DFT results

When indium gallium aluminum oxide (InGaAl₂O₆) [No. 8] is calculated with GGA-PBE, the mean atomic volume is 11.2 Å³ per atom.

When the Ag-Cu-In compound AgCu₂In [No. 216] is calculated with optB88-vdW, the density of electronic states g(E) within roughly 0.2 eV on either side of the Fermi level is 0.271 states/eV per atom and the ⟨vF⟩ is 12.80 10⁵ m/s.

We ran PET-MAD-S 1.6 (machine-learned potential) on the Zr-Ni-Al compound ZrNiAl [No. 189] (-1.5% (0001) biaxial strain) and found that its strain energy per atom is 0.698 meV atom⁻¹ and its average in-plane stress (σxx + σyy)/2 (tensile > 0) is -0.401 GPa.

When barium scandium hafnium oxide (BaSc₂HfO₆) [No. 155] is calculated with GGA-PBE (remark: doubtful), the mh* (harmonic average over directions) is 0.971 mₑ.